{"compound": "NH3* + F* → NH2* + HF* step on the (110) surface of Mo", "method": "r²SCAN+rVV10//rev-vdW-DF2", "remark": "the same calculation in rev-vdW-DF2 missed its lab check", "activation barrier from reactants adsorbed at infinite separation [eV]": 1.06}
{"compound": "La- and Ta-codoped o-Hf0.5Zr0.5O2 (Pca2₁), La at 6.25% and Ta at 6.25% of the cation sublattice", "system": "stress-free, one quasi-random Hf14Zr14La2Ta2O64 cell, uniform polarization reversal with the polar and spacer layers swapping roles", "method": "r²SCAN+rVV10", "remark": "not checked against measurements", "ΔE(reversed − initial), same dopant site occupancy [meV per formula unit]": -4.1, "spontaneous polarisation along c, taken as half the switched charge [μC cm⁻²]": 52.0}
{"compound": "clean W(110) single-crystal surface", "system": "ordered monolayer of the phosphonic acid C11H25O3P (R-PO(OH)2 → RPO3H* + ½ H2, R = undecyl), 3.54 molecules per nm², 1 per cell", "method": "optB88-vdW on rev-vdW-DF2 geometries", "remark": "this kind of calculation missed its lab check; such changes were mostly too negative; noisy by about 0.05 eV", "WF shift vs. uncoated substrate [eV]": -2.00}
{"compound": "MoO2(NH3)Br* → MoO2(NH2)Br* + H* on the Mo/N-terminated β-Mo2N(001) surface", "method": "optB88-vdW//rev-vdW-DF2", "remark": "the same calculation in rev-vdW-DF2 missed its lab check", "activation energy from the adsorbed reactant [eV]": 0.57}
{"compound": "a free-standing (001) film of 2 cation layers cut from α-PbO2-type (Pbcn) TiO2", "system": "indexed on a 4.5 × 5.5 × 4.9 Å cell, bare", "method": "r²SCAN on r²SCAN+rVV10 geometries", "remark": "not checked against measurements; the film left that phase as it relaxed, and what it became depends on the search; these methods wrongly put other TiO2 phases below rutile", "excess energy over the rutile-type (P42/mnm) bulk crystal [meV per cation]": 859.9}
{"compound": "amorphous multicomponent oxide with In, Ga and Zn cations in a mole ratio of 3:1:1", "system": "In atom (bonded to 4 O; to 5 O without the defect; 3.46 Å from the defect) at interstitial H (charge -1; as a hydroxyl; nearest metals In at 2.7 Å, In at 2.7 Å, In at 3.0 Å, In at 3.3 Å and In at 3.5 Å)", "method": "r²SCAN", "remark": "not checked against measurements; a learned potential made the glass; it may ionize in a larger cell; metals trap two of the electrons, and in HSE06 such forms are almost never as stable as charge +1; without the cell's charged background, about 0.2 eV higher per unit of positive charge; with the core hole its sign may differ", "initial-state In 1s core-level shift (CLS) from the mean In binding energy in the defect-free film [eV]": 0.43, "initial-state indium 1s core-electron binding energy minus that of the same atom without the defect [eV]": 0.36}
{"compound": "3C polytype of SiC (F-43m) with aluminum substituting for 3.12% of the silicon at a dopant density of 1.5×10²¹ cm⁻³", "system": "periodic array of neutral dopants, at the undoped r2SCAN lattice, no spin-orbit coupling", "method": "TASK on r²SCAN geometries", "remark": "not checked against measurements", "EV − EF [eV]": 0.144, "depth of EF below the CB edge [eV]": 2.124}
{"compound": "reaction cyclo[CH(SiCl2)CHCHCHCH]* → cyclo[CH(SiCl)CHCHCHCH]* + Cl* on Ni/Si-terminated NiSi(010) (axes b < a < c)", "method": "rev-vdW-DF2", "remark": "this method missed its lab check; the saddle has no imaginary mode on a rigid slab", "activation energy from the adsorbed reactant [eV]": 0.32}
{"compound": "free pair of neutral osmium and gold atoms", "system": "lowest electronic state found, classical scattering by the repulsive part of the potential, by centre-of-mass energy", "method": "scalar-relativistic r²SCAN", "remark": "not checked against measurements", "cross section for momentum transfer at an energy of 100 eV [Å²]": 5.55, "cross section for momentum transfer at an energy of 300 eV [Å²]": 3.73, "cross section for momentum transfer at an energy of 1000 eV [Å²]": 2.26, "cross section for momentum transfer at an energy of 3000 eV [Å²]": 1.33}
{"compound": "alpha-quartz silica", "system": "C–vacancy defect pair (C_Si–Va_O), charge +2, C1 symmetry", "method": "RPBE at r²SCAN's lattice", "remark": "further local modes may be missing", "average distance between the defect C atom and 3 neighboring O atoms [Å]": 1.294}
{"compound": "wurtzite-type AlN with lithium substituted on 4.17% and phosphorus on 4.17% of the cation sites", "system": "stress-free, one quasi-random Al44Li2P2N48 cell, single domain", "method": "GGA-PBEsol", "remark": "not checked against measurements", "e33 piezoelectric coefficient [C/m2]": 1.60, "e31 piezoelectric coefficient [C/m2]": -0.64, "e15 piezoelectric coefficient [C/m2]": -0.33, "effective piezoelectric stress coefficient e31,f of a clamped film [C/m2]": -1.13}
{"compound": "C54 titanium disilicide", "space_group": "Fddd", "system": "substitutional In impurity at the Si site (In_Si)", "method": "r²SCAN", "remark": "not checked against measurements", "lowest principal value of the force dipole tensor (positive when it dilates the crystal) [eV]": 8.5, "median of the three elastic dipole tensor eigenvalues (positive when the crystal tends to expand) [eV]": 10.8, "highest principal component of the elastic dipole tensor, P_max (positive for expansion of the host) [eV]": 12.3}